4H-silicon carbide (space group P6<sub>3</sub>mc), Hf substituting for C (Hf<sub>C</sub>), 4H polytype, hexagonal (h) C site, neutral, Hf relaxed off the site, like an interstitial beside a vacancy by DFT-r2SCAN -> d(Hf–Si) for the 3 closest Si neighboring Hf or its starting site 2.32 angstrom, Hf–Si bond-stretching force constant k (3 closest Si among the neighbours of Hf and of its original site) 18.2 eV/Å², d(Hf–C) for the 3 closest C neighboring Hf or its starting site 2.34 angstrom, Hf–C bond-stretching force constant k (3 closest C among the neighbours of Hf and of its original site) 5.9 eV/Å², d(Hf–Si) for the 4th closest Si atom among the neighbours of Hf and of its initial site 2.78 angstrom, k<sub>stretch</sub>(Hf–Si) for the 4th closest Si to Hf among those adjacent to it or to its initial site 3.7 eV/Å²